First-principles data

Formula & System & Method & Remark & Result \\
\hline
silanol-terminated SiO$_2$ (α-cristobalite, (101) face) with 4.9 single ≡Si–OH sites per nm² & C atom (in C4H13N2Zr; bonded to 3 H and N; C-N 1.45 Å; one of 3 alike) of the adsorbed product of the step O-Zr(NMe2)3* → O-ZrH(NMe2)2* + MeN=CH2 (earlier: Zr(NMe2)4 binds at O-H and loses NMe2 as HNMe2), surface concentration Γ = 0.61 nm⁻² & r²SCAN ΔSCF on r²SCAN+rVV10 geometries & not checked against measurements; the product may have lower forms & shift in C 1s binding energy from C bonded to 3 H and N in gas-phase Zr(NMe2)4 (mean over 8 atoms) -0.01 eV; initial-state part of the C 1s shift (relative to C bonded to 3 H and N in gaseous Zr(NMe2)4, a mean over 8 such atoms) 0.42 eV; final-state (screening) part of the C 1s shift relative to C bonded to 3 H and N in gaseous Zr(NMe2)4, a mean over 8 such atoms -0.43 eV \\
clean ($\bar{1}$11)-oriented monoclinic HfO$_2$ surface & C atom (bonded to 2 H and 2 C; one of 2 alike) of intact adsorbed BuSH, surface concentration Γ = 0.76 nm⁻² & r²SCAN ΔSCF on r²SCAN+rVV10 geometries & not checked against measurements & core-level C 1s binding-energy shift (relative to C bonded to 2 H and 2 C in gaseous BuSH, the lower in binding energy of 2 such) -0.73 eV; initial-state part of the C 1s shift (relative to C bonded to 2 H and 2 C in gaseous BuSH, the lower in binding energy of 2 such) 0.26 eV; final-state (screening) part of the C 1s shift (relative to C bonded to 2 H and 2 C in gaseous BuSH, the lower in binding energy of 2 such) -0.99 eV \\